Calculated properties

Formula  Symmetry  Theory  Result
LaCoAl5  P4/mmm  DFT-r2SCAN  minimum cobalt–aluminum bond distance d_min 2.49 Å; minimum lanthanum–aluminum bond distance d_min 3.03 Å
LiGdSn  P63mc  DFT-r2SCAN  minimum lithium–tin bond distance d_min 2.72 Å; minimum lithium–gadolinium bond distance d_min 3.14 Å
CsYZnCl6  P312  r2SCAN+rVV10  minimum zinc–chlorine bond distance d_min 2.47 Å; minimum yttrium–chlorine bond distance d_min 2.64 Å; minimum cesium–chlorine bond distance d_min 3.43 Å
Li4Ni3Cr3Te2O16  Cm  r2SCAN+U  minimum lithium–oxygen bond distance d_min 1.77 Å; minimum chromium–oxygen bond distance d_min 1.88 Å; minimum tellurium–oxygen bond distance d_min 1.90 Å; minimum nickel–oxygen bond distance d_min 1.93 Å
ordered Sr1.5Ca0.5Ag  C2/m  DFT-r2SCAN  closest Ag–Ag contact distance 2.87 Å; minimum calcium–silver bond distance d_min 3.17 Å; minimum strontium–silver bond distance d_min 3.26 Å
Tl3USe3  P2_1/m  r2SCAN+rVV10  minimum uranium–selenium bond distance d_min 2.88 Å; minimum thallium–selenium bond distance d_min 3.04 Å
Zr4BS3  Cmmm  DFT-r2SCAN  minimum zirconium–boron bond distance d_min 2.32 Å; minimum zirconium–sulfur bond distance d_min 2.61 Å
MgNiAl  Pnma  DFT-r2SCAN  minimum nickel–aluminum bond distance d_min 2.40 Å; minimum magnesium–nickel bond distance d_min 2.70 Å
La2Ru3Ga9  Cmcm  DFT-r2SCAN  minimum ruthenium–gallium bond distance d_min 2.58 Å; closest Ga–Ga contact distance 2.65 Å; minimum lanthanum–gallium bond distance d_min 3.11 Å
NaPt5Ge2  Immm  DFT-r2SCAN  minimum platinum–germanium bond distance d_min 2.40 Å; minimum sodium–germanium bond distance d_min 3.10 Å
TlCu2Br3  Cmcm  r2SCAN+rVV10  minimum copper–bromine bond distance d_min 2.40 Å; minimum thallium–bromine bond distance d_min 3.37 Å
Fr5H3I2  C2/m  r2SCAN+rVV10  minimum francium–hydrogen bond distance d_min 3.07 Å; minimum francium–iodine bond distance d_min 3.88 Å
RbMgUBr6  P-31c  r2SCAN+U  minimum magnesium–bromine bond distance d_min 2.70 Å; minimum uranium–bromine bond distance d_min 2.93 Å; minimum rubidium–bromine bond distance d_min 3.45 Å
CaUGe2O7  C2  r2SCAN+U  minimum germanium–oxygen bond distance d_min 1.75 Å; minimum uranium–oxygen bond distance d_min 2.24 Å; minimum calcium–oxygen bond distance d_min 2.32 Å
KO2  C2/c  DFT-r2SCAN  closest O–O contact distance 1.34 Å; minimum potassium–oxygen bond distance d_min 2.67 Å
TaTe2  Pnma  r2SCAN+rVV10  minimum tantalum–tellurium bond distance d_min 2.77 Å
RbScSn2F8  P-1  DFT-r2SCAN  minimum scandium–fluorine bond distance d_min 2.00 Å; minimum tin–fluorine bond distance d_min 2.04 Å; minimum rubidium–fluorine bond distance d_min 2.80 Å
K2EuSi4O10F  P2_1/m  DFT-r2SCAN  minimum silicon–oxygen bond distance d_min 1.58 Å; minimum europium–fluorine bond distance d_min 2.25 Å; minimum europium–oxygen bond distance d_min 2.25 Å; minimum potassium–fluorine bond distance d_min 2.71 Å; minimum potassium–oxygen bond distance d_min 2.80 Å
LuAg4  I4/m  DFT-r2SCAN  closest Ag–Ag contact distance 2.93 Å; minimum lutetium–silver bond distance d_min 2.98 Å
Sn3Te2Se  Immm  r2SCAN+rVV10  minimum tin–selenium bond distance d_min 3.01 Å; minimum tin–tellurium bond distance d_min 3.13 Å
Mg3Sn2  R-3c  DFT-r2SCAN  minimum magnesium–tin bond distance d_min 2.91 Å
Ca2Ni4IrGe3  P-4m2  DFT-r2SCAN  minimum nickel–germanium bond distance d_min 2.35 Å; minimum nickel–iridium bond distance d_min 2.43 Å; minimum calcium–nickel bond distance d_min 3.05 Å
Sc2Co2Ge  Immm  DFT-r2SCAN  closest Co–Co contact distance 2.22 Å; minimum cobalt–germanium bond distance d_min 2.44 Å; minimum scandium–cobalt bond distance d_min 2.72 Å
Cs2PbIBrCl2  I4mm  r2SCAN+rVV10  minimum lead–chlorine bond distance d_min 2.81 Å; minimum lead–bromine bond distance d_min 2.96 Å; minimum lead–iodine bond distance d_min 3.23 Å; minimum cesium–bromine bond distance d_min 3.65 Å; minimum cesium–chlorine bond distance d_min 3.66 Å